Calculated properties

| Crystal | Case | Functional | Remark | ¹³⁹La isotropic hyperfine coupling constant [MHz] | Lanthanum-139 axial hyperfine parameter b (with A∥ = a + 2b) [MHz] |
|---|---|---|---|---|---|
| hexagonal lanthanum oxide | pair made of oxygen-site nitrogen and lanthanum-site aluminum, charge +2, spin 1/2, on the O site with 4 La at a mean 2.39 Å, about C1 symmetry, nucleus: La with 7 O at 2.39 to 2.75 Å, 5.42 Å from the atom with the most spin | DD-PBE0 on HSE06 geometries | the isotropic part lacks core polarization | 5.36 | 1.27 |